{"formula": "AlN (aluminium nitride)", "sg": "P6_3mc", "case": "(10-10) cleavage through a layer of substitutional Mn on Al sites, wurtzite structure, 1.62 Mn per nm² or 1 per 4 primitive cells of the plane, neutral cell, cut between atomic planes 1.79 Å apart, with Al and N outermost on both sides, with Mn in the crystal before cleaving", "xc": "r2SCAN meta-GGA", "Bader charge of Mn [e]": 1.49, "shortest Mn-N distance [Å]": 1.918, "magnetic moment of Mn [μB]": 3.49, "expansion normal to the sheet [Å]": 0.04}
{"formula": "Ta2N", "sg": "P-31m", "case": "added Mn atom, having taken the site of one N, which it pushed off", "xc": "r2SCAN meta-GGA", "Bader charge of Mn [e]": -1.11, "magnetic moment of Mn [μB]": 0, "relaxation volume [Å³]": 14.8, "shortest Mn-N distance [Å]": 2.11, "shortest Mn-Ta distance [Å]": 2.33}
{"formula": "an extra Mn atom in amorphous Si2N2O", "case": "charge +1, mean over cells", "xc": "r2SCAN meta-GGA", "remark": "a learned potential made the glass; the guest binds to a flaw of the glass in some cells", "Bader charge of Mn (at the start of migration) [e]": 1.25, "net spin moment (at the start of migration) [μB]": 4, "distance from Mn to its nearest atom (at the start of migration) [Å]": 1.90, "strain energy of the glass (at the start of migration) [eV]": 4.06}
{"formula": "PtAl2", "sg": "Fm-3m", "case": "Mn migration by the vacancy mechanism, on Al's site, paired with a vacancy of Al", "xc": "r2SCAN meta-GGA", "Bader charge of Mn (at the transition state) [e]": 0.82, "magnetic moment of Mn (at the transition state) [μB]": 4.00, "relaxation volume (at the transition state) [Å³]": -1.9, "shortest Mn-Pt distance (at the transition state) [Å]": 2.58, "shortest Mn-Al distance (at the transition state) [Å]": 2.87}